DFT results

Crystal & Symmetry & System & Functional & Remark & Result \\
\hline
LaRuGa$_{3}$ intermetallic & I4mm & - & PET-OMat-S (machine-learned potential) & - & elastic constant C44 13.54 GPa; Poisson's ratio (Hill average) 0.407; longitudinal speed of sound in a polycrystal 3.529 km/s; transverse speed of sound in a polycrystal 1.397 km/s; elastic Debye temperature 172.7 K \\
FeCo$_{4}$Ni$_{8}$ intermetallic & C2/m & at 4 GPa & r2SCAN & - & density of states within about 0.4 eV of the Fermi level 0.872 states/eV per atom; spin polarisation near the Fermi level -67.93 %; largest spin moment on one atom 2.999 μB \\
europium hafnium sulfide (Eu$_{3}$Hf$_{2}$S$_{7}$) & Cccm & - & PBE+U & - & formation energy -2.0 eV/atom \\
scandium aluminum nitride (Sc$_{6}$AlN$_{7}$) & I4/mmm & - & PET-OMat-S (machine-learned potential) & without LO-TO splitting & highest zone-center phonon frequency 762 cm-1 \\
SeTe & C2/m & - & r2SCAN+D3(BJ) & - & volume 30 Å³/atom \\
Zr3Pt2Si4 & C2/m & - & PET-OMat-S (machine-learned potential) & - & volume 17 Å³/atom \\
Ga$_{3}$AlBP$_{5}$ & R3m & - & PET-OMat-S (machine-learned potential) & without LO-TO splitting & highest zone-center phonon frequency 694 cm-1 \\
cesium cadmium indium phosphide (CsCdInP$_{2}$) & C2/m & - & r2SCAN & - & lattice constant a 14.04 Å; lattice constant b 4.351 Å; lattice constant c 10.28 Å; density 4.520 g/cm³; mean distance to the nearest neighbour 2.794 Å; β of the conventional cell 99.07 ° \\
Sn$_{2}$GeSi$_{5}$ & Imm2 & - & PBEsol & - & longitudinal speed of sound in a polycrystal 5.704 km/s; transverse speed of sound in a polycrystal 3.305 km/s; elastic Debye temperature 380.1 K \\
V3Al & P4/mmm & - & HSEsol & - & volume 13 Å³/atom \\
C$_{6}$H$_{7}$NTe$_{3}$ & P2$_{1}$/m & - & HSE06+D3 & - & computed band gap 0.9 eV \\
Mo$_{2}$IrCo$_{5}$ intermetallic & Amm2 & +2.25% shear strain between [010] and [100] & PBEsol & - & net magnetic moment 0.2 μB/atom \\
CuAu-ordered Ga$_{2}$PAs & P$\bar{4}$m2 & +2% biaxial strain in the (001) plane, other dimensions held & r2SCAN+rVV10 & - & energy relative to the unstrained cell 10.95 meV/atom; mean in-plane stress, positive in tension 3.760 GPa \\
Sc$_{5}$P$_{4}$S & I4/mmm & - & HSE06 & - & computed band gap 0.0 eV \\
Ti2CoPd2Si4 & P-3m1 & +1.6% uniaxial strain along [11-20] & r2SCAN & - & mean transverse strain -0.559 % \\
FeAu5Ag2 & I4/mmm & - & r2SCAN+rVV10 & - & density of states within about 0.2 eV of the Fermi level 0.323 states/eV per atom; spin polarisation near the Fermi level -18.33 %; largest spin moment on one atom 3.424 μB; orbital moment of the most magnetic element 0.031 μB \\
RbMoTeO6 & P-31c & - & r2SCAN & - & density of states within about 0.4 eV of the Fermi level 0.180 states/eV per atom; energy relative to the P312 order -0.008 meV/atom \\
SrSi$_{4}$O$_{9}$ & P$\bar{6}$c2 & - & rigid-ion Morse (force field) & without LO-TO splitting & highest zone-center phonon frequency 1052 cm-1 \\
Sr$_{2}$Ta$_{2}$O$_{7}$ (strontium pyrotantalate) & Cmc2$_{1}$ & -1.5% uniaxial strain along [010] & r2SCAN & - & energy relative to the unstrained cell 1.405 meV/atom; uniaxial stress, positive in tension -1.798 GPa \\
Hf$_{4}$ZrS$_{9}$Se & P3m1 & - & SevenNet-l3i5+D3(BJ) (machine-learned potential) & - & elastic constant C44 15.48 GPa; Poisson's ratio (Hill average) 0.241 \\
magnesium cadmium telluride (MgCd$_{4}$Te$_{5}$) & R3m & - & PBEsol & - & mean electron effective mass 0.08 m_e \\
LiSc$_{4}$Ir$_{2}$ intermetallic & R$\bar{3}$m & - & HSE03 & - & volume 19 Å³/atom \\
BeHg$_{3}$Te$_{3}$S & R3m & - & r2SCAN & - & hole mass (harmonic mean over directions) 0.167 m_e \\
La2ZrN2Se2 & I4/mmm & - & PET-OMat-S+D3(BJ) (machine-learned potential) & - & shear modulus (Hill average) 60.71 GPa; Young's modulus (Hill average) 152.8 GPa; elastic constant C11 238.6 GPa; elastic constant C12 98.21 GPa; elastic constant C13 39.01 GPa; elastic constant C33 157.7 GPa \\